DFT results

Compound, Space group, Theory, cV(298 K) [J/g·K]
orthorhombic Cl3 Fe1 K1, "Pnma, orthorhombic", r2SCAN+U, 0.590
rhombohedral Mn3 O6 Te1, "R-3, rhombohedral", r2SCAN+U, 0.503
rhombohedral B2 Ba1 O6 Zr1, "R-3c, rhombohedral", DFT (r2SCAN), 0.472
orthorhombic Br7 Ca1 Na5, "Cmcm, orthorhombic", r2SCAN+rVV10, 0.440